Rb$_2$NbF$_7$ [C2/c, No. 15] by DFT-r2SCAN → average volume of rubidium atoms by Bader partitioning 26.6 Å3, average volume of niobium atoms by Bader partitioning 8.4 Å3, average volume of fluorine atoms by Bader partitioning 15.3 Å3
HfTa3Co2 [Fmm2] by DFT-r2SCAN → average volume of hafnium atoms by Bader partitioning 14.1 Å3, average volume of tantalum atoms by Bader partitioning 16.9 Å3, average volume of cobalt atoms by Bader partitioning 14.9 Å3
Tl$_4$OBrF [P2$_1$/m, No. 11] by r2SCAN+rVV10 → average volume of thallium atoms by Bader partitioning 30.7 Å3, average volume of oxygen atoms by Bader partitioning 15.1 Å3, average volume of bromine atoms by Bader partitioning 34.7 Å3, average volume of fluorine atoms by Bader partitioning 15.5 Å3
GeAs (germanium monoarsenide) [R$\bar{3}$m, No. 166] by r2SCAN+rVV10 → average volume of germanium atoms by Bader partitioning 19.9 Å3, average volume of arsenic atoms by Bader partitioning 28.2 Å3
NpPuO$_4$ [R$\bar{3}$m, No. 166] by r2SCAN+U → average volume of neptunium atoms by Bader partitioning 15.6 Å3, average volume of plutonium atoms by Bader partitioning 15.3 Å3, average volume of oxygen atoms by Bader partitioning 12.2 Å3
Sr3Pd3Ga [C2/m] by DFT-r2SCAN → average volume of strontium atoms by Bader partitioning 20.9 Å3, average volume of palladium atoms by Bader partitioning 32.2 Å3, average volume of gallium atoms by Bader partitioning 19.7 Å3
Sr$_2$Ag(PO$_4$)$_2$ [C2/m, No. 12] by DFT-r2SCAN → average volume of silver atoms by Bader partitioning 19.8 Å3, average volume of strontium atoms by Bader partitioning 17.3 Å3, average volume of phosphorus atoms by Bader partitioning 2.8 Å3, average volume of oxygen atoms by Bader partitioning 15.9 Å3
Bi$_3$AlMo$_2$O$_{12}$ [C2/c, No. 15] by DFT-r2SCAN → average volume of bismuth atoms by Bader partitioning 17.2 Å3, average volume of aluminum atoms by Bader partitioning 3.7 Å3, average volume of molybdenum atoms by Bader partitioning 9.9 Å3, average volume of oxygen atoms by Bader partitioning 14.1 Å3
KPb [I4$_1$/acd, No. 142] by DFT-r2SCAN → average volume of potassium atoms by Bader partitioning 26.7 Å3, average volume of lead atoms by Bader partitioning 53.5 Å3
Mg3Cu2 [P4/mbm] by DFT-r2SCAN → average volume of magnesium atoms by Bader partitioning 7.4 Å3, average volume of copper atoms by Bader partitioning 31.1 Å3
SrZrPd$_6$ [P4/mmm, No. 123] by DFT-r2SCAN → average volume of strontium atoms by Bader partitioning 15.1 Å3, average volume of zirconium atoms by Bader partitioning 12.5 Å3, average volume of palladium atoms by Bader partitioning 18.4 Å3
BaNi$_2$Ge$_2$ [Pnma, No. 62] by DFT-r2SCAN → average volume of barium atoms by Bader partitioning 27.3 Å3, average volume of nickel atoms by Bader partitioning 15.2 Å3, average volume of germanium atoms by Bader partitioning 22.4 Å3
CeAgTeS [R$\bar{3}$m, No. 166] by r2SCAN+rVV10 → average volume of silver atoms by Bader partitioning 22.6 Å3, average volume of cerium atoms by Bader partitioning 21.2 Å3, average volume of tellurium atoms by Bader partitioning 35.9 Å3, average volume of sulfur atoms by Bader partitioning 28.9 Å3
ZrRuGa [P-62m] by DFT-r2SCAN → average volume of zirconium atoms by Bader partitioning 13.6 Å3, average volume of ruthenium atoms by Bader partitioning 20.2 Å3, average volume of gallium atoms by Bader partitioning 15.6 Å3
C$_{16}$H$_{11}$ClN$_2$OS$_2$ [P$\bar{1}$, No. 2] by r2SCAN+rVV10 → average volume of carbon atoms by Bader partitioning 10.3 Å3, average volume of hydrogen atoms by Bader partitioning 6.3 Å3, average volume of oxygen atoms by Bader partitioning 17.2 Å3, average volume of nitrogen atoms by Bader partitioning 15.1 Å3, average volume of sulfur atoms by Bader partitioning 25.1 Å3, average volume of chlorine atoms by Bader partitioning 31.3 Å3
Mn$_3$CuAl$_4$ [P4/mmm, No. 123] by DFT-r2SCAN → average volume of manganese atoms by Bader partitioning 15.7 Å3, average volume of copper atoms by Bader partitioning 17.5 Å3, average volume of aluminum atoms by Bader partitioning 11.1 Å3
Ba$_2$AgGa$_7$ [P$\bar{4}$m2, No. 115] by DFT-r2SCAN → average volume of barium atoms by Bader partitioning 26.2 Å3, average volume of silver atoms by Bader partitioning 23.2 Å3, average volume of gallium atoms by Bader partitioning 21.5 Å3
Fr$_3$BAs$_2$ [C2/c, No. 15] by r2SCAN+rVV10 → average volume of francium atoms by Bader partitioning 45.2 Å3, average volume of boron atoms by Bader partitioning 15.9 Å3, average volume of arsenic atoms by Bader partitioning 44.3 Å3
La$_2$Ag$_2$Au [Amm2, No. 38] by DFT-r2SCAN → average volume of lanthanum atoms by Bader partitioning 24.1 Å3, average volume of silver atoms by Bader partitioning 27.1 Å3, average volume of gold atoms by Bader partitioning 27.5 Å3
La3NiAl2O9 [P321] by r2SCAN+U → average volume of lanthanum atoms by Bader partitioning 16.7 Å3, average volume of nickel atoms by Bader partitioning 7.1 Å3, average volume of aluminum atoms by Bader partitioning 3.1 Å3, average volume of oxygen atoms by Bader partitioning 11.4 Å3
HfZrAuZn [Amm2] by DFT-r2SCAN → average volume of hafnium atoms by Bader partitioning 16.5 Å3, average volume of zirconium atoms by Bader partitioning 16.3 Å3, average volume of gold atoms by Bader partitioning 25.4 Å3, average volume of zinc atoms by Bader partitioning 18.7 Å3
K$_2$HgUI$_6$ [R3, No. 146] by r2SCAN+U → average volume of potassium atoms by Bader partitioning 24.0 Å3, average volume of mercury atoms by Bader partitioning 48.1 Å3, average volume of uranium atoms by Bader partitioning 22.1 Å3, average volume of iodine atoms by Bader partitioning 56.8 Å3
Cs$_2$SrBrCl$_3$ [Immm, No. 71] by r2SCAN+rVV10 → average volume of cesium atoms by Bader partitioning 41.8 Å3, average volume of strontium atoms by Bader partitioning 17.8 Å3, average volume of bromine atoms by Bader partitioning 40.5 Å3, average volume of chlorine atoms by Bader partitioning 39.9 Å3
La4RhGa [C2/c] by DFT-r2SCAN → average volume of lanthanum atoms by Bader partitioning 29.4 Å3, average volume of rhodium atoms by Bader partitioning 26.0 Å3, average volume of gallium atoms by Bader partitioning 34.1 Å3